Simulation summary

Within DFT (r2SCAN), an extra Ti atom in hydrogenated amorphous silicon carbonitride (SiCN:H) with 21% H (charge +2, mean over cells' lowest sites) (remark: the glass is a bond-switching model; the guest binds to a flaw of the glass in some cells) is found to have a Bader charge of Ti of 1.90 e and a total spin moment M_tot of 0.0 μB.

A surface Ti atom (bonded to H and 8 Si, and to B of the adsorbate; level with the adsorbate-free surface's top heavy atom) beside intact adsorbed BH3 on bare TiSi₂ (001) substrate (C54 phase) (areal coverage of 0.64 per square nanometer) was studied in r2SCAN on r2SCAN+rVV10 geometries (remark: the thin slab distorts; the surface is metastable, as it has a lower form; a bond of the surface opens), where its atoms-in-molecules (AIM) charge on Ti in the ground state equals 1.29 e and its final-state Bader charge of Ti, including the core-hole charge equals 0.90 e.

Within r2SCAN on r2SCAN+rVV10 geometries, a surface Ti atom (bonded to 5 O, and to Cl of the adsorbate; 0.6 Å below the adsorbate-free surface's top heavy atom) beside reacted SiHCl3 (split into Cl2HSi (on O and Ti) and Cl (on Ti)) on bare anatase TiO2(101) (coverage 0.86 per nm²) (remark: other products may be lower) is found to have an atoms-in-molecules (AIM) charge on Ti in the ground state of 2.29 e and a final-state Bader charge of Ti, including the core-hole charge of 2.06 e.

Within r2SCAN on r2SCAN+rVV10 geometries, a Ti atom (bonded to 4 F, and to 2 O of the surface) of intact adsorbed TiF4 on α-SiO₂(0001) (quartz) with 9.7 geminal Si–OH groups per nm² (areal coverage of 0.70 per square nanometer) (remark: less sure, as electrons probably drifted into a level that the hole pulls down) is found to have a final-state Bader charge of Ti, including the core-hole charge of 2.30 e and a core-hole-induced increase in the adsorbate's Bader electron count (overestimates CT) of 0.31.

Within DFT (r2SCAN), Tiᵢ migration in molybdenum monophosphide (space group #187) is found to have a q_Bader(Ti) at the transition state of 1.01 e, a μ(Ti) at the transition state of 0 μB, a saddle-point relaxation volume of 21.0 Å³, a d_min(Ti-P) at the TS of 2.15 Å and a d_min(Ti-Mo) at the TS of 2.42 Å.

Within r2SCAN on r2SCAN+rVV10 geometries, a Ti atom (in Cl3Ti; bonded to 3 Cl, and to 2 O of the surface) of the adsorbed product of the step O-H* + TiCl4 → O-TiCl3* + HCl on hydroxylated wurtzite ZnO(10-10), with 3.0 terminal OH, 3.0 bridging OH and 3.0 H2O per nm² (coverage 0.75 per nm²) (remark: the product may have lower forms; less sure, as electrons probably drifted into a level that the hole pulls down) is found to have a final-state Bader charge of Ti, including the core-hole charge of 1.87 e and a core-hole-induced increase in the adsorbate's Bader electron count (overestimates CT) of 0.57.